{"formula": "an O vacancy near the interface of amorphous Al2O3 on monolayer MoS2", "case": "5.2 Å into the amorphous Al2O3 from interface 1, at a site bonded to 3 Al", "xc": "HISS", "remark": "one site in one model; one charge is only metastable; not converged with the cell's size; a lower structure may be missing; the same calculation in HSE06 missed its lab check", "+2/0 transition energy above the valence-band top of single-layer MoS2 [eV]": 3.55}